Calculated properties

* Ni4Sn3 (space group Pm): DFT (r2SCAN) magnetic moment 0.00 μB/atom
* ordered W$_{0.5}$Mo$_{0.5}$S$_{2}$ (space group Pnma), (001)-oriented surface, against: TiO2: band alignment (HSE06, as a correction to r2SCAN+rVV10) barrier for electrons from rutile TiO2 by HSE06 at the most stable face 0.81 eV, barrier for holes from rutile TiO2 by HSE06 -2.71 eV, limiting barrier from rutile TiO2 by HSE06 -2.71 eV
* CsMgSc23Hf6Se32S16 (space group P2/m): r2SCAN+rVV10 shear modulus 16 GPa, Young's modulus 39 GPa
* intermetallic BaBi$_{3}$ (space group Pm$\bar{3}$m), hydrogen interstitial: r2SCAN+rVV10 (remark: in a cell of 8 atoms) binding energy of one added H atom -0.68 eV, volume that one added H atom takes up 6.0 Å³
* niobium oxide (Nb$_{10}$O$_{23}$) (space group P$\bar{1}$): DFT (r2SCAN) (remark: the magnetic order is undecided) magnetic moment 0.02 μB/atom
* B1 Bi1 Hf7 O32 Si7 (space group P$\bar{4}$2m), (110)-oriented surface: r2SCAN+rVV10 (remark: may be polar) surface energy 1.28 J/m2
* intermetallic Cs$_{2}$Ba (space group P6$_{3}$/mmc), (10$\bar{1}$0)-oriented surface: r2SCAN+rVV10 surface energy 0.17 J/m2
* Hg1 O4 Si2 (space group Imma): hybrid DFT (HSE06) calculated least direct gap 3.56 eV, calculated band gap with spin-orbit coupling 3.28 eV, density 4.65 g/cm³, energy above competing phases 55 meV/atom
* NaSc6RuI12 (space group P1): r2SCAN+rVV10 volume 33.4 Å³/atom
* lithium magnesium antimonide (LiMgSb) (space group P4$_{2}$/mmc), (102)-oriented surface: r2SCAN+rVV10 surface energy 0.51 J/m2
* copper manganese titanium selenide (Cu$_{2}$MnTi$_{3}$Se$_{8}$) (space group R$\bar{3}$m): DFT (r2SCAN) volume 20.9 Å³/atom
* lead iodide (PbI$_{2}$) (space group I4$_{1}$/amd): r2SCAN+rVV10 magnetic moment 0.00 μB/atom
* Au3 Cu1 Na1 Si4 Y3 (space group P6$_{3}$/mmc), (0001)-oriented surface: DFT-PBEsol surface energy 1.39 J/m2
* Al2 Ni1 O6 Si1 (space group R3): r2SCAN+U largest atomic moment 1.68 μB, magnetisation 0.00 T, lead of parallel spins over the best other order -1 meV per magnetic atom
* barium copper zirconium oxide (Ba$_{12}$Cu$_{10}$Zr$_{11}$O$_{39}$) (space group P$\bar{4}$2m): DFT (r2SCAN) formation energy -2.90 eV/atom
* zirconium zinc aluminum antimonide (Zr$_{15}$Zn$_{2}$AlSb$_{2}$) (space group R$\bar{3}$m): r2SCAN+rVV10 shear modulus 50 GPa, Young's modulus 130 GPa
* Ba31 K1 N32 Ti7 V1 (space group P1): r2SCANh density 5.63 g/cm³, energy above competing phases 56 meV/atom
* ordered ZnSn$_{0.5}$Si$_{0.5}$P$_{2}$ (space group I$\bar{4}$): DFT (r2SCAN) density 4.03 g/cm³, energy above competing phases 9 meV/atom, cohesive energy 3.38 eV/atom
* TlCoRhO4 (space group P21/m): DFT (r2SCAN) formation energy -1.02 eV/atom
* VCoSi (space group Pnma): r2SCAN, with faces that a learned potential relaxed and DFT didn't formation energy of a 5 nm particle, from slabs that a learned potential relaxed and DFT didn't -0.277 eV per atom
* O2 Si1 (space group Ia$\bar{3}$d): DFT (r2SCAN) magnetic moment 0.00 μB/atom
* Li2TiN2 (space group P-3m1): DFT (r2SCAN) calculated least direct gap 1.78 eV
* lanthanum copper antimonide (LaCuSb$_{2}$) (space group P4/nmm), (111)-oriented surface: r2SCAN+rVV10 surface energy 0.99 J/m2
* intermetallic CuAl (space group P2$_{1}$3): DFT (r2SCAN) formation energy -0.17 eV/atom [lab value: CuAl (η2, C2/m): formation enthalpy = -39.9 kJ/mol]